Computed values

[MS1] Sr2CuSi2O7 (P-421m), Bi substituting for Cu, 1 in 4: total spin magnetic moment of the cell = 2 μ_B, largest local spin magnetic moment μ_spin = 0.684 μ_B
[HSE06] RbNaMg2Bi2 (P4mm), neutral Na vacancy, 24-atom cell (remark: doubtful): total spin magnetic moment of the cell = 1 μ_B
[PBEsol] YAuO2(10-10) surface (P6_3/mmc, no. 194), d_slab = 15.3 Å: specific surface energy = 0.74 J/m²
[r²SCAN] Y2Ni4CuP3 (P-4m2, no. 115), neutral copper antisite on the nickel site (site 3 of 3), 40 atoms/cell: mean outward relaxation of the nearest neighbours around the defect = 0.025 Å, largest displacement of a host atom = 0.084 Å
[r²SCAN] WCr5 (P-1, no. 2): calculated band gap Eg = 0.00 eV
[GFN1-xTB (tight binding)] Ga2Al2PAs3 (Pmm2, no. 25): modulus of rigidity (Hill average) = 31.12 GPa, E_Hill = 80.29 GPa, Hill-averaged Poisson ratio = 0.290, theoretical Vickers hardness (Hv, empirical model) = 4.699 GPa, aggregate compressional wave velocity VP = 5.036 km/s, speed of sound (shear waves, polycrystal) = 2.740 km/s
[HSE06] ZrCoGe(100) surface (Pnma, no. 62), d_slab = 13.0 Å: calculated band gap Eg = 0.00 eV
[PET-MAD-S 1.6 (machine-learned potential)] AgCu4Sn (F-43m, no. 216), neutral silver antisite on the copper site, relative to the pure elements, supercell of 24 atoms: formation enthalpy = 0.48 eV
[rev-vdW-DF2] CrTe3Se8 (P-3m1, no. 164): bulk elastic modulus = 35 GPa
[rVV10] InSiTe3 (C2/m, no. 12): bulk elastic modulus = 26 GPa
[PET-MAD-S 1.6 (machine-learned potential)] Mg4La4ZnCd3In4 (P-43m): bulk elastic modulus = 56 GPa
[LDA] CdHg4Zn3Te8 (Cmm2, no. 35), neutral zinc antisite on the mercury site (site 1 of 3), 32 atoms/cell: calculated E_LUMO − E_HOMO = 0.052 eV
[HSE06] geikielite (magnesium metatitanate), gold dopant on a titanium site, 1 out of 14: calculated largest Eg near the Fermi energy = 1.898 eV, calculated E_LUMO − E_HOMO = 1.065 eV, total spin magnetic moment of the cell = 1 μ_B, largest local spin magnetic moment μ_spin = 0.388 μ_B [experimental value: undoped MgTiO3 (R-3): band gap = 3.7 eV (298 K)]
[r²SCAN] Ba2AgO3 (Immm, no. 71), chlorine dopant on an oxygen site (next to 2 Ag), 1 out of 15: D(E) averaged from about 0.4 eV below to about 0.4 eV above EF = 0.081 states/eV per atom
[HSE06] Ti2AlO5(001) surface (Cmcm, no. 63), d_slab = 19.3 Å: WF = 3.29 eV
[HSE06] GaAl7As4Sb4 (R3m, no. 160): calculated largest Eg near the Fermi energy = 1.115 eV, calculated E_LUMO − E_HOMO = 1.115 eV